DFT results

[r2SCAN] P on In's site near the interface of Al2O3 on In-terminated InP(001), 3.0 Å into the InP from interface 1, the upper cation-terminated (001) face of InP against Al2O3, at a site bonded to 4 P (remark: one site in one model; shallow levels aren't counted; includes a wider rearrangement of the stack): q(EF = E_VBM), InP = 2 e, stable charge state for the Fermi level at the InP conduction band minimum = 0.00 e